Q: What does r²SCAN give for the (100) surface of MoRh4Pt4 [I4/mmm] (8.2 Å film)?
A: The mean distance to the closest neighbouring atom is 2.649 angstrom, the vertical distance between the film's topmost and bottommost nuclei is 6.746 angstrom and the shortest interatomic distance d_min is 2.603 angstrom.

Task: estimate the HISS result for Hf at the Ca position (HfCa) (site 2 of 3) in orthorhombic calcium gold silicide Ca5AuSi2 [Fmmm] (1 of 20 replaced).
Answer: density of states within about 0.4 eV of the Fermi energy 0.411 states/eV per atom

Task: estimate the MACE-MPA-0 (machine-learned potential) result for tetragonal intermetallic SrCa3Ag4 [P4/mmm].
Answer: ΔEf -0.31 eV atom⁻¹

Q: What does BEEF-vdW give for P substituting for S (5-fold site) in RbUCuS3 [Cmcm] (1 in 18) (remark: doubtful: it includes the strain energy of another functional's geometry)?
A: The substitution energy E_sub is 1.68 eV.

Task: estimate the GGA-PBEsol result for MnFe [R-3m] (remark: doubtful: the cells may be in different spin or electronic states, so their differences needn't come from the stated change).
Answer: magnetization M 0.08 Bohr magnetons per atom

Task: estimate the GGA-PBEsol result for the (10-10) surface of rhombohedral magnesium gold arsenide Mg4Au3As [R-3m] (4.0 Å slab).
Answer: mean distance to the closest neighbouring atom 2.699 angstrom, vertical distance between the film's topmost and bottommost nuclei 3.748 angstrom and shortest interatomic distance d_min 2.594 angstrom

Q: What does HSE give for the (101) surface of tetragonal intermetallic Ir5Pt [P4/mmm] (10.6 Å slab)?
A: The workfunction is 5.11 eV.

Q: What does SOGGA give for the (100) surface of monoclinic CN2Na2 [C2/m] (14.2 Å slab) (remark: doubtful: it includes the strain energy of another functional's geometry)?
A: The surface energy is 0.60 J m-2.

Task: estimate the SevenNet-l3i5 (machine-learned potential) result for a neutral O interstitial in SrRu2GeP [I4mm] (25-atom cell, from the pure elements).
Answer: formation energy -2.38 eV

Q: What does HSE06+D3 give for monoclinic aluminum indium bromide AlIn3Br12 [C2]?
A: The energy of mixing ΔE_mix (reference states: InBr3 and AlBr3, both in space group C2/m) is 3.500 meV/atom.

Q: What does GGA-PBEsol give for monoclinic intermetallic RuRh2Co2Al5 [Cm]?
A: The ΔEf is -0.83 eV atom⁻¹.

Task: estimate the r²SCAN result for the (100) surface of tetragonal intermetallic Ta4Nb4Mo [I4/mmm] (9.8 Å slab).
Answer: surface energy 2.66 J m-2

Task: estimate the GGA-PBEsol result for Mo at the Ti position (MoTi) in C49 Si2Ti [Cmcm] (10% Mo-doped).
Answer: density of states within about 0.4 eV of the Fermi energy 0.350 states/eV per atom

Task: estimate the PBEsol+DMFT result for a nanosheet of monoclinic iron niobium sulfide FeNb2S6 [C2/m] (number of layers: 2).
Answer: largest lasting magnetic moment of any d shell in the paramagnetic regime 2.135 Bohr magnetons and max. instantaneous d moment 2.424 Bohr magnetons

Task: estimate the rMS-RPBEl result for In at the Al position (InAl) in full-Heusler AlMn2Ti (1 of 8 replaced) (remark: doubtful: it includes the strain energy of another functional's geometry).
Answer: substitution energy E_sub 1.30 eV

Q: What does WC give for cubic intermetallic HfTiZn2 [Fm-3m]?
A: The density of states within about 0.4 eV of the Fermi energy is 0.612 states/eV per atom.

Task: estimate the MACE-MPA-0 (machine-learned potential) result for ThPbI6 [P-31c].
Answer: ΔEf -1.18 eV atom⁻¹

Q: What does GGA-PBEsol give for neutral O in an interstitial position (O_i) in tetragonal intermetallic PtPd5Ag4 [P4/mmm] (40-atom supercell, referenced to the pure elements)?
A: The formation energy is 1.34 eV.

Task: estimate the HISS result for the (100) surface of UCuBi2 [P4/nmm] (9.0 Å film) (remark: not the ground state).
Answer: magnetization M 0.72 Bohr magnetons per atom

Task: estimate the GGA-PBEsol result for tetragonal intermetallic Y2PtCu4Ga3 [P-4m2].
Answer: density of states within about 0.4 eV of the Fermi energy 0.521 states/eV per atom

Task: estimate the MACE-MPA-0 (machine-learned potential) result for orthorhombic Ca2GeS4 [Fddd].
Answer: incompressibility 43 GPa

Task: estimate the PBEsol+DMFT result for the (001) surface of RuNiSi [Pnma] (10.4 Å film).
Answer: largest lasting magnetic moment of any d shell in the paramagnetic regime 0.314 Bohr magnetons, max. instantaneous d moment 1.497 Bohr magnetons and QP mass enhancement 1.446

Q: What does DFT-LDA give for Pd at the Cu position (PdCu) in L21 AlCu2Ti (1 of 16 replaced)?
A: The density of states within about 0.4 eV of the Fermi energy is 0.447 states/eV per atom.

Task: estimate the r²SCAN result for the (11-20) surface of Tl2MnSnCl6 [R-3] (14.8 Å film) (remark: not the ground state).
Answer: surface energy 0.11 J m-2